DFT results

According to r2SCAN, S2 Zr5 (space group No. 15) has a ρλ along the worst axis of 47.7 ×10⁻¹⁶ Ω m².
At the r2SCAN+rVV10 level, lanthanum diselenide (space group No. 139) shows an EFG tensor eigenvalue Vzz for La of -0.53 ×10²¹ V/m², an EFG asymmetry parameter η at the La site of 0.00, a La NQCC (absolute value) of 2.63 MHz and a highest pure quadrupole resonance frequency of lanthanum of 0.563 MHz.
According to r2SCAN+rVV10, RbAg5Cl8 (space group P-1) has a volume of 23.7 Å³ per atom.
At the r2SCAN level, the 237Np Mössbauer spectrum of K2FeNp3O12 (space group P-1) shows an average isomer shift relative to NpAl2 of -66 mm/s.
At the r2SCAN+rVV10 level, Cl6 In1 Na1 Tl2 (space group No. 87) shows an energy above the convex hull of 5 meV per atom, an atomisation energy per atom of 3.16 eV per atom, a density of 4.72 g/cc and a formation energy E_f calculated with spin–orbit coupling (SOC) of -1.488 eV per atom.
According to r2SCAN, Fe4Zn (space group I4/m) has a Bader volume averaged over Fe sites of 12.0 Å^3 and a Bader volume averaged over Zn sites of 12.6 Å^3.
According to r2SCAN+rVV10, CH4O2N2 (space group No. 19) has an electron effective mass of 2.60 m_0.
According to r2SCAN, Ni14PtZn (space group Amm2) has an average partial charge on nickel by Bader partitioning of 0.02 e, an average partial charge on platinum by Bader partitioning of -0.76 e and an average partial charge on zinc by Bader partitioning of 0.43 e.
At the r2SCAN+rVV10 level, C11H12N2OS (space group No. 2) shows an EFG tensor eigenvalue Vzz for O of -14.7 ×10²¹ V/m², an EFG asymmetry parameter η at the O site of 0.07, an O NQCC (absolute value) of 9.12 MHz, a highest pure quadrupole resonance frequency of oxygen of 2.73 MHz, an EFG tensor eigenvalue Vzz for S of 17.7 ×10²¹ V/m² and an EFG asymmetry parameter η at the S site of 0.80.
At the r2SCAN level, Ca2 Ir1 (space group No. 140) shows a Ca 3d PDOS at EF (states/eV/Ca atom) of 0.35 and an Ir 5d PDOS at EF (states/eV/Ir atom) of 0.35.
According to r2SCAN+U, Cr2 O6 Y1 (space group No. 162) has a reflectivity at 450 nm of 15 %, a reflectivity at 550 nm of 16 %, a reflectivity at 633 nm of 19 % and a reflectivity at 650 nm of 20 %.
According to r2SCAN shifted to the HSE06 gap, AgS2O7 (space group P-1) has a RI at 589 nm (14° from the c axis) of 3.72, a refractive index at 589 nm in a direction 45° from the a axis of 1.66 and a refractive index at 589 nm in a direction 35° from the b axis of 4.01.